Simulation summary

According to DFT (PBEsol), Re3Si (rhenium silicide) (Fm-3m) (at the lattice parameters of Ti3Si) has a mean density of states in a window of roughly ±0.2 eV centred on EF of 0.903 states/eV per atom.
According to BEEF-vdW, Ag2LiSbTe4 (I-42m) has a mean atomic volume of 34.9 Å3/atom.
At the SCAN level, HfTi2N3 (hafnium titanium nitride) (C2/m) (+0.5% equibiaxial strain in (010)) shows a theoretical band gap of 0.00 eV.
At the DFT (r2SCAN) level, Cd7HgS7Se (R3m) shows an enthalpy of formation of -0.72 eV/atom.